DFT results

Within r²SCAN ΔSCF on r²SCAN+rVV10 geometries, a surface Rh atom (bonded to 9 Rh, and to 2 C of the adsorbate; 0.2 Å above the adsorbate-free surface's top heavy atom; one of 2 alike) beside reacted RuCp2 (split into C5H5Ru (on Rh) and C5H5 (on Rh)) on Rh(111) (clean surface) (coverage = 1.01/nm2) (remark: its lab check passed, but had no case like this; other products may be lower) is found to have a Rh 3d5/2 BE (vs. E_F, one-point calibration to experiment) of 307.22 eV, a Rh 3d5/2 relative binding energy (substrate line set to zero) of 0.00 eV, an initial-state component of the Rh 3d5/2 binding energy shift with respect to the substrate line of -0.25 eV and a core-hole screening contribution to the Rh 3d5/2 BE shift relative to the substrate signal of 0.25 eV.